First-principles data

Compound	Space group	System	Functional	Result
PdAu2Sn4	R-3m	-	DFT (r2SCAN)	interband imaginary permittivity ε″ at 3 eV 10; interband imaginary permittivity ε″ at 5 eV 5.0
SrRu2Sn3	Cmcm, no. 63	99Ru Mössbauer spectroscopy	DFT (r2SCAN)	Ru isomer shift relative to Ru metal -0.65 mm/s; Ru quadrupole interaction eQV_zz 0.23 mm/s; principal EFG component V_zz at the Ru site 2.96 ×10²¹ V/m²; Ru-site field-gradient asymmetry parameter 0.89